* In₂LiRh in Fm3̄m: RPBE + Boltzmann transport (remark: the same calculation in r2SCAN missed its lab check) EMFP at 295 K (ρλ product / phonon-limited resistivity) 9.36 nm, electronic mean free path at 295 K, weighted by contribution to the current 9.75 nm
* organosilicate glass (SiCOH) with 25% of its bridges as Si-CH₂-Si (Si₃₂C₁₆O₄₈H₃₂ model), reaction Si-C + H2O → Si-OH + H-C of one molecule with one Si-C bond, attack on Si bonded to 2 O and 2 C, cleaving one 1.87 Å bond to C that carries 2 H and 2 Si, at 107°, 111° and 116° to that bond, site chosen for low product energy: rev-vdW-DF2 on r2SCAN+rVV10 geometries (remark: the same calculation in r2SCAN+rVV10 missed its lab check on reaction energies; the glass is a bond-switching model) ΔE_rxn (vs. free molecule + empty glass, negative = favourable) -1.05 eV
* surface reaction Ta(NH)Cl₄(ads) → Ta(HCl)NCl₃(ads) on N-terminated ε-TaN(101̄1): r2SCAN+rVV10//rev-vdW-DF2 (remark: this method puts whole depositions too far uphill; a bond is so stretched that an adsorbate may be little more than its pieces) reaction energy at infinite separation of the adsorbed species 1.19 eV
* SiClF₃ on CsCl-structured RuSi(110), mixed Ru/Si termination: r2SCAN+rVV10//rev-vdW-DF2 (remark: the same calculation in rev-vdW-DF2 missed its lab check) energy of adsorption (negative = exothermic) -0.33 eV, formation energy with HF(g), SiH₄(g), HCl(g) and H₂(g) as reference species -5.31 eV
* gas-phase electron-impact dissociative ionization VCl₄ + e⁻ → Cl⁺ + VCl₃ + 2e⁻: r2SCAN-D4//ωB97X-D3(BJ) (remark: not checked against measurements) thermochemical threshold Eth(0 K) 16.49 eV
* amorphous HfO₂ with 6.7 OH/nm², reaction O-H* + SiPh(OMe)3 → O-SiPh(OMe)2* + MeOH (SiPh(OMe)3 = trimethoxy(phenyl)silane), 1.19 nm² periodic slab model: ωB97M-V//r2SCAN+rVV10 (remark: not checked against measurements; one patch of a glass that a learned potential made) reaction energy to the adsorbed products, relative to the separated reactants -1.38 eV, reaction energy including product desorption, relative to the separated reactants -0.73 eV, energy cost of desorbing the volatile by-product 0.65 eV
* RuO₄ on β-Si₃N₄(0001) with surface coverages of 6.0 OH/nm² and 6.0 NH/nm², associative (non-dissociative) adsorption at 0.67 nm⁻²: CCSD(T)-corrected RPA+rSE//r2SCAN+rVV10 (remark: not checked against measurements; the surface is metastable, as it has a lower form) adsorption energy, defined as E(adsorbate/surface) − E(surface) − E(free adsorbate) -0.44 eV
* amorphous TiO₂ with 4.1 OH/nm², reaction C4H12NSi* + H2O → C4H13NOSi + H* at a full inhibitor layer of bis(dimethylamino)dimethylsilane (bound by SiMe2(NMe2)2 + H* → SiC4H12N* + C2H7N; 2.0 per nm²), 1.46 nm² periodic slab model: r2SCAN+rVV10 (remark: one patch of a glass that a learned potential made) dTS(Si–O) of the bond formed in the reaction 2.19 Å, dTS(H–O) of the bond formed in the reaction 0.97 Å, dTS(O–H) of the bond cleaved in the reaction 2.05 Å, dTS(Si–O) of the bond cleaved in the reaction 1.76 Å, lower bound on ν_imag of the transition state 134 cm-1
* one CO molecule on free-standing graphene with a six-atom hole (one ring) whose 6 rim atoms are replaced by N: RPBE-D3(0) on r2SCAN+rVV10 geometries (remark: r2SCAN+rVV10 missed its lab check on the few such cases measured) energy of physisorption (negative if energetically favourable) -0.191 eV
* Si3N4 on Si(001), Si atom (bonded to 4 N at 1.72 to 1.78 Å; 3.5 Å from the defect's centre; 3.5 Å into the amorphous Si3N4 from the interface) at interstitial H (charge -1; 1.1 Å into the amorphous Si3N4 from the interface) in a stack: r2SCAN ΔSCF on HSE06 geometries (remark: atoms' shifts narrowly missed their lab check; one small model of the interface; the frozen core made Si's shifts 12% too large in test molecules; includes this model's interface dipole) binding-energy shift of the Si 2p photoemission line from its mean position in the defect-free Si interior 2.43 eV
* amorphous In-Ga-Zn oxide (In:Ga:Zn = 5:1:6), In atom (bonded to 6 O at 2.05 to 2.42 Å), defect-free, quenched sample 3: r2SCAN (remark: such values missed their lab check, which had only other elements; a learned potential made the glass) ¹¹⁵In C_Q 249 MHz, η (EFG) 0.84
* monoclinic O₂Zr in P2₁/c, Ru_Zr defect, overall spin moment 0 μB when the defect charge is -2, 1 μB when it is -3: DD-r2SCAN (remark: a lower electronic state was found; one charge is never the lowest (negative U); one vibration describes it poorly; the host also self-traps holes; from an extrapolated curve; such barriers missed their lab check, and real ones can be far lower) Marcus-theory energy barrier to hole capture, initial charge -3 1.03 eV
* Ru(0001) slab, initially bare, with F surface coverage of 23.8 atoms per square nanometre, reaction HF(g) → F(surface) + 1/2 H2(g), in-plane supercell area: 0.76 nm2: r2SCAN+rVV10 (remark: this method missed its lab check; a rebuilt layer, which a real surface needn't reach) mean ΔE_rxn from zero up to this coverage 0.09 eV
* aqueous In(OH)₂(H₂O)-AsH₂ + OH⁻ reaction (In–As cleavage, InAs cluster model), microsolvated by 3 additional H2O, c(etchant) = 1 mol/L, bond hydrolysis: ωB97M-V/SMD//B3LYP-D4 (remark: this method missed its lab check; includes the metal's uptake of water; the metal may hold too few waters) relative Gibbs energy of the pre-reactive complex (25 °C, separated reactants as zero) -35.9 kJ/mol, Gibbs energy of the intermediate relative to the separated reactants (with the bond broken and no new group other than water on the metal, 25 °C) 61.5 kJ/mol, TS2 free energy referenced to the free reactants (H-transfer step, T = 25 °C) 74.5 kJ/mol, G(product complex) − G(separated reactants) at 25 °C 9.3 kJ/mol
* dissociative electron ionisation of an isolated FeI(CO)₂ molecule into Fe(CO)₂⁺, atomic iodine and 2 outgoing electrons: PBE0-D3(BJ)//ωB97X-D3(BJ) (remark: not checked against measurements) thermochemical threshold Eth(0 K) 9.50 eV
* reaction Rh(cod)Cp(g) + 13 HCOOH(g) → Rh(s) + 26 CO(g) + 43/2 H2(g), cod: 1,5-cyclooctadiene: r2SCAN+rVV10//rev-vdW-DF2 (remark: this method missed its lab check, putting depositions too far uphill) electronic energy of reaction 34.93 eV, ΔrG at 200 °C, pi = 1 bar for every gas 6.91 eV, ΔrG at 300 °C, pi = 1 bar for every gas 2.24 eV, ΔrG at 400 °C, pi = 1 bar for every gas -2.46 eV
* amorphous SiO₂ surface with Si-CH₃ species at an areal density of 4.1 nm⁻², F atom (in C4F5; bonded to C; F-C 1.30 Å) of reacted hexafluorobutadiene (split into C5H3F5 (with CH3 from the slab, with no bond to the surface) and F (on Si)), coverage 0.69 × 10¹⁴ cm⁻²: r2SCAN+rVV10 (remark: one small patch, and a learned potential made the glass; other products may be lower) height h above the top non-H atom of the adsorbate-free slab -0.5 Å
* gaseous GaO2, name: gallium dioxide: ωB97M-V without VV10//ωB97X-D3(BJ) (remark: not checked against measurements) static electronic polarizability (αxx + αyy + αzz)/3 5.45 Å3
* W on In's site with added H near the interface of amorphous Al2O3 on amorphous In3GaZn2O8, 2.5 Å into the amorphous In3GaZn2O8 from interface 1: HSE06 (remark: one site in one model; this method missed its lab check) isotropic W-183 hyperfine coupling constant of the atom with the largest spin density, charge state +3 -65.9 MHz
* AlN, Cd_Al defect, charge -1, atom: Al with 4 N at 1.83 to 1.91 Å, 3.1 Å from the defect: HSE06 ΔSCF on r2SCAN geometries (remark: such values missed their lab check, which had only other elements) Al 2p binding energy shift with respect to the pristine bulk -0.67 eV
* gaseous CuCl(vtms), name: chloro(vinyltrimethylsilane)copper: PBE0-D3(BJ)//ωB97X-D3(BJ) (remark: not checked against measurements) vertical electron affinity 0.31 eV, EA_adiab 0.78 eV, anion vertical detachment energy 1.17 eV
* capture of a free electron by vapor-phase SnF(NH₂)₃ with dissociation to SnF(NH₂)₂⁻ + NH₂: PBE0-D3(BJ)//ωB97X-D3(BJ) (remark: not checked against measurements) thermochemical threshold Eth(0 K) 0.52 eV
* antimony-doped tetragonal ZrO₂ (space group P42/nmc) with Sb on 18.8% of its cation sites and compensating vacancies on 4.69% of its O sites, fully relaxed, single Zr₂₆Sb₆O₆₁ SQS: PBEsol (remark: the same calculation in r2SCAN+rVV10 missed its lab check; the tetragonal cell is distorted, and is tetragonal only on average) ⟨ε^S⟩, static relative permittivity 35.1, lowest principal static dielectric constant at constant strain 27.0, intermediate principal value of the clamped static dielectric tensor 37.2, maximum principal static dielectric constant, strain-clamped 41.3
* polar Pca2₁ phase of HfO₂ with 6.25 cat.% Sr and compensating vacancies on 3.12% of O sites, fully relaxed, single Hf₃₀Sr₂O₆₂ SQS: r2SCAN ⟨ε^S⟩, static relative permittivity 22.0, low-frequency dielectric constant along [100], the long axis, at constant strain 20.3, ε22(0), electronic plus ionic, at fixed strain 22.4, low-frequency dielectric constant along [001], the polar axis, at constant strain 23.2
* Mg_Nb in NbSi₂(101̄2) (Si-terminated, site depth 4.1 Å): rev-vdW-DF2 (remark: this method missed its lab check on pure metals) formation energy of substitutional Mg on the Nb site (referenced to the elemental solids) 2.83 eV
* the gas-phase ion-pair formation e⁻ + ZrCl(OH)3 → ZrCl(OH)2⁺ + OH⁻ + e⁻: B2GP-PLYP-D3(BJ)//ωB97X-D3(BJ) (remark: not checked against measurements) thermochemical threshold Eth(0 K) 10.55 eV
* SiH₄(a) → SiH₃(a) + H(a) on Si-terminated C54-TiSi₂(111) with 8.8 atoms/nm² of predeposited Si, periodic surface cell of 1.36 square nanometres: harmonic transition-state theory on optB88-vdW//rev-vdW-DF2 (remark: the same calculation in rev-vdW-DF2 missed its lab check on clean surfaces' barriers) log10 of the forward rate coefficient in s⁻¹ at 200 °C 1.4, log10 of the forward rate coefficient in s⁻¹ at 300 °C 3.2, log10 of the forward rate coefficient in s⁻¹ at 400 °C 4.4, lg(k_rev/s⁻¹) at 300 °C, site-normalised, unit coverages 0.1, log10 γ at 300 °C, γ = reaction probability per gas-surface collision -8.3
* gas-phase reaction Si(NEt2)(OMe)3 → Si(NEt2)(OMe)2 + OMe: a collision-limit estimate on ωB97M(2)//PBE0-D3(BJ) (remark: not checked against measurements) upper bound on log10(k∞/s⁻¹) at 200 °C -37.0, upper bound on log10(k∞/s⁻¹) at 300 °C -27.2, upper bound on log10(k∞/s⁻¹) at 400 °C -20.2
* underdense amorphous InGaZnO₄ of density 4.75 g/cm³, O atom (neighbours Ga at 1.83 Å (which has 4 O), Ga at 1.93 Å (5 O), Ga at 1.99 Å (5 O); 2.71 Å from the defect) at an O vacancy (charge +2; the missing O was bonded to 1 In and 2 Ga; nearest metals In at 2.0 Å, Ga at 2.7 Å, Ga at 3.0 Å, Ga at 3.2 Å and Ga at 3.7 Å): HSE06 on r2SCAN geometries (remark: such values missed their lab check; a learned potential made the glass; includes a lasting rearrangement of the glass) C_Q(¹⁷O) 3.91 MHz, η (EFG) 0.67
* splitting of Ru(PF₃)₂* into Ru(PF₃)* and PF₃* on the RuAl(100) surface with aluminum as the outermost layer: optB88-vdW//rev-vdW-DF2 (remark: the same calculation in rev-vdW-DF2 missed its lab check) activation barrier relative to the adsorbed reactant 1.87 eV
* the reaction CFO* → CF* + O* on Ir(111): harmonic transition-state theory on optB88-vdW//rev-vdW-DF2 (remark: the same calculation in rev-vdW-DF2 missed its lab check on barriers) log10 of the forward rate coefficient in s⁻¹ at 200 °C -6.2, log10 of the forward rate coefficient in s⁻¹ at 300 °C -2.9, log10 of the forward rate coefficient in s⁻¹ at 400 °C -0.6, lg(k_rev/s⁻¹) at 300 °C, site-normalised, unit coverages -2.2
* SiH3 adsorbed on Si(100)-(2×1), with one OH and one H on each dimer, and every OH on the same side of the row, coverage 0.85 per nm², intact: ωB97M-V//r2SCAN+rVV10 (remark: not checked against measurements; at best metastable, as a reacted form is lower in r2SCAN+rVV10; a bond of the surface opens) adsorption energy, defined as E(adsorbate/surface) − E(surface) − E(free adsorbate) -0.87 eV